Computed values

Task: estimate the r2SCAN result for hexagonal Ca1 Mg15 (P-6m2).
Answer: Ca 3d partial density of states at the Fermi level per eV per Ca atom 1.11